Computed values

With RPBE, we obtain for the (012) surface of Ni3PtSi4 (P21/m) an adsorption energy of C by RPBE of 2.72 eV. Calculations on a (011̄2) slab of keithconnite (Pd₂₀Te₇) with RPBE yield an adsorption energy of C by RPBE of 2.41 eV. With RPBE, we obtain for a (112̄2) slab of As6 Ca6 Cu5 Ir1 (No. 189) an adsorption energy of C by RPBE of 2.14 eV. With RPBE, we obtain for a (111) slab of B6 Mg3 Ni20 (No. 225) an adsorption energy of C by RPBE of 2.23 eV, an adsorption energy of O by RPBE of -0.37 eV and an adsorption energy of C less that of O by RPBE of 2.61 eV. Calculations on the (12-31) surface of Mg2Fe3Ni9P7 (P-6) with RPBE yield an adsorption energy of C by RPBE of 2.13 eV, an adsorption energy of O by RPBE of -0.34 eV and an adsorption energy of C less that of O by RPBE of 2.47 eV. Calculations on the (111) surface of LuPtSn (F-43m) with RPBE yield an adsorption energy of C by RPBE of 3.54 eV, an adsorption energy of CH3 by RPBE of 0.44 eV and an adsorption energy of C less that of CH3 by RPBE of 3.10 eV. Calculations on a (001) slab of As2 Ga1 Rh3 (No. 11) with RPBE yield an adsorption energy of C by RPBE of 2.34 eV. With RPBE, we obtain for the (001) surface of Ir2Be2Zn (I4/mmm) an adsorption energy of C by RPBE of 3.13 eV. Calculations on the (001) surface of tetragonal MnFeAs (P4/nmm) (slab: large) with RPBE yield an adsorption energy of C by RPBE of 3.70 eV, an adsorption energy of O by RPBE of 1.05 eV and an adsorption energy of C less that of O by RPBE of 2.64 eV. With RPBE, we obtain for the (021) surface of C49 HfSi2 (Cmcm) an adsorption energy of C by RPBE of 1.71 eV. Calculations on the (10-11) surface of PdSnTe (R3) (slab: large) with RPBE yield an adsorption energy of C by RPBE of 4.03 eV, an adsorption energy of CH3 by RPBE of 0.58 eV and an adsorption energy of C less that of CH3 by RPBE of 3.45 eV. With RPBE, we obtain for a (102) slab of ZrCuSiAs-type LaZnAsO (slab: large) an adsorption energy of C by RPBE of 4.61 eV. With RPBE, we obtain for a (001) slab of Ga2 Ir1 Ni6 Zn3 (No. 1) an adsorption energy of C by RPBE of 2.35 eV. With RPBE, we obtain for the (010) surface of PrPtGa2 (Cmcm) (slab: large) an adsorption energy of C by RPBE of 3.12 eV, an adsorption energy of CO by RPBE of -0.76 eV and an adsorption energy of C less that of CO by RPBE of 3.89 eV. With RPBE, we obtain for Cu4 Li1 Th1 (No. 216) an adsorption energy of C by RPBE of 2.97 eV. Calculations on a (110) slab of CsCl-type FeSi with RPBE yield an adsorption energy of C by RPBE of 2.80 eV, an adsorption energy of O by RPBE of -0.18 eV and an adsorption energy of C less that of O by RPBE of 2.98 eV.